- initially bare Ir(100), after adsorbing 6.8 S per nm², 1.18 nm² cell: r2SCAN+rVV10 (remark: from a provisional projection) arithmetic mean of the S-Ir ICOHP over added S atoms bonded to 4 Ir -2.70 eV, mean ICOBI per S–Ir bond, added S with 4 Ir neighbors 0.41
- β-ZrF$_4$(100) + 1 ZrF$_4$ unit, reaction Zr(OiPr)2* + 2 F* → ZrF2(OiPr)2(g) at the added Zr atom (originally bonded to 6 F), 1.54 nm^2 surface supercell: ωB97M-V//r2SCAN+rVV10 (remark: not checked against measurements; a state may be metastable) etch product desorption energy 2.80 eV
- monoclinic P21/c Hf$_{0.5}$Zr$_{0.5}$O$_2$ (001) film sandwiched between short-circuited Pt(110) electrodes, 8 cation planes thick, ordered alloy, clamped to the polar phase's lattice, twofold axis a along the polar phase's long axis, fcc Pt strained to fit the film, abrupt single-domain model, at the narrower of its two interfaces: r2SCAN+rVV10 (remark: not checked against measurements; the electrode is strained by up to 5.7%; an electrode reconstructed) areal number density of film Hf to electrode Pt contacts 12.6 per nm², closest Hf(film)···Pt(electrode) contact 2.79 angstrom, average length of interfacial contacts between Hf atoms of the film and Pt atoms of the electrode 3.21 angstrom
- fluorinated (111) facet of bixbyite In$_2$O$_3$ carrying 3.4 F per square nanometre, reaction In* + F* + Hdmae(g) → In(dmae)* + HF(g) (dmae = 2-dimethylaminoethoxide) at a top In atom (originally bonded to 3 O and 3 F), 1.78 nm^2 surface supercell: HSE06-D3(BJ)//r2SCAN+rVV10 (remark: not checked against measurements) energy change on ligand uptake -0.74 eV
- initially bare cubic TaN(100), after replacing 2.6 N per nm² by 3 Cl each, reaction N(surface) + 3 HCl(g) → 3 Cl(surface) + NH3(g), 0.77 nm² cell: RPBE//r2SCAN+rVV10 (remark: not checked against measurements; r2SCAN+rVV10's magnetism here may be an artefact; the starting surface has a lower form) mean reaction energy between zero coverage and this coverage -3.17 eV, coverage-averaged reaction energy, 1.3 nm⁻² → this coverage -2.76 eV
- beta-trisilicon tetranitride, $\mathrm{Ti_{Si}}$–$\mathrm{V_{N}}$ pair, N site, CN = 3 (Si), d$_{avg}$ = 1.73 Å, M = 0 μB (q = +1), 1 μB (q = 0): DD-r2SCAN ε(+/0) − E$_v$ 2.30 eV, E$_c$ − ε(+/0) 4.65 eV
- α-cristobalite SiO$_2$(101) surface with 4.9 single silanol groups per nm², C atom (bonded to H, N and 2 C; one of 4 alike) of intact adsorbed bis(N,N'-diisopropylacetamidinato)magnesium, coverage 0.61 × 10¹⁴ cm⁻²: PBEsol ΔSCF on r2SCAN+rVV10 geometries (remark: not checked against measurements; at best metastable, as a reacted form is lower) core-level C 1s binding-energy shift (relative to C bonded to H, N and 2 C in gaseous Mg(iPr-amd)2) 0.03 eV
- amorphous Ga-Zn-O with Ga:Zn = 2:1, O atom (bonded to 2 Ga and 1 Zn at 1.84 to 1.93 Å), non-defective cell, melt-quench realization 8: HSE06 on r2SCAN geometries (remark: such values missed their lab check; a learned potential made the glass) ¹⁷O quadrupolar coupling constant C_Q 5.51 MHz
- cassiterite (stannic oxide), $\mathrm{N_{O}}$, spin-polarized, total moment 2 μB at charge state +1 and 1 μB at charge state 0: DD-r2SCAN + one-dimensional multiphonon theory with HSE06 coupling (remark: one charge is never the lowest (negative U); other routes probably dominate; such values missed their lab check badly, and real capture can be far faster) direct non-radiative multiphonon capture cross-section for electrons at 300 K, defect initially in charge state +1 2.8e-19 cm², hole capture cross section by direct multiphonon emission at 300 K for the defect in charge state 0 1.9e-17 cm²
- c-elemental silicon, $\mathrm{S_{Si}}$–$\mathrm{F_{i}}$ pair, spin-polarized, total moment 0 μB at charge state +1 and 1 μB at charge state 0: HISS (remark: it has rearranged away from the named sites; this method missed its lab check) ε(+/0) − E$_v$ 1.38 eV, E$_c$ − ε(+/0) 0.04 eV
- monoclinic gallia, $\mathrm{N_{O}}$–$\mathrm{S_{O}}$ pair, charge 0, spin 1/2, on the O site with 3 Ga at a mean 1.91 Å and the O site with 3 Ga at a mean 1.87 Å, about C1 symmetry, nucleus: S with 3 Ga at 2.19 to 2.28 Å, part of the defect, 3.21 Å from the atom with the most spin: HSE06 (remark: this charge is never the stable one; the isotropic part lacks core polarization) smallest-magnitude principal value of the ³³S hyperfine tensor -2.91 MHz, ³³S A-tensor eigenvalue with the middle absolute value -3.04 MHz, ³³S HFC tensor principal component (largest in magnitude) 6.22 MHz
- a Si dangling bond (backed by one Ge, one O and one Si) near the interface of SiO2 on Si0.5Ge0.5(001) strained to Si, 0.7 Å into the Si0.5Ge0.5 from interface 2, total charge 0, reaction: Si• + HF → Si-F + H: r2SCAN (remark: one path at one site in one model; the released atom ends up bonded, not free; an end point may not be fully relaxed; more than one step, with one saddle converged; the path dips below its start; the path dips below its end; only H's modes are counted, with one too many at the saddle; not checked against measurements) ZPE(TS) − ZPE(initial state), H isotope -0.039 eV, ZPE correction to the forward barrier (D) -0.028 eV, zero-point contribution to the barrier of the back reaction with hydrogen 0.063 eV, ΔZPE of the reverse barrier with deuterium 0.044 eV, ZPE(final state) − ZPE(initial state), H isotope -0.101 eV, zero-point energy correction to the reaction energy, with deuterium -0.072 eV
- short-circuited Ru(0001)/wurtzite Al$_{0.86}$B$_{0.14}$N(0001)/Ru(0001) capacitor, 8 cation layers thick, ordered alloy with zigzag minority-cation chains, hcp Ru strained to match the film, single domain: r2SCAN+rVV10 (remark: not checked against measurements) lower principal misfit strain in the electrode fitted to the film (+ tensile, − compressive) -1.0 %, maximum principal strain of the electrode matched to the film (tensile positive) -0.8 %
- bare Cu2O(111), N atom (in C8H21N2Si; bonded to H, C and Si, and to Cu of the surface) of reacted SiH2(NHtBu)2 (split into C8H21N2Si (on Cu and O) and OH (with O from the slab, with no bond to the surface)), coverage 0.81 per nm²: HSE06 ΔSCF on r2SCAN+rVV10 geometries (remark: not checked against measurements; another termination may be more stable; the surface is metastable, as it has a lower form; includes a rearrangement of the slab; other products may be lower) core-level N 1s binding-energy shift (relative to N bonded to H, C and Si in gaseous SiH2(NHtBu)2) 1.10 eV
- gas-phase dissociation SbMe2(tBu) → SbMe(tBu) + CH3: B2GP-PLYP-D3(BJ)//ωB97X-D3(BJ) (remark: not checked against measurements) BDE at 0 K 2.46 eV
- the reaction Rh(acac)(cod)* → Rh(cyclo[CH2CH2CHCHCH2CHCHCH])(acac)* + H* on Rh(111) precovered with 7.6 O per nm², 1.57 nm² cell, acac: acetylacetonate, cod: 1,5-cyclooctadiene: harmonic transition-state theory on rev-vdW-DF2 (remark: this method missed its lab check on clean surfaces' barriers; the layer has a lower arrangement that the search missed; the layer rearranges into a higher form than its reference, and a lower one may exist; the search may have missed a lower arrangement of the layer; may be too fast, as any rise to the separated fragments isn't counted) decadic logarithm of the reactive sticking coefficient at 300 °C in the absence of blocking by the layer -5.5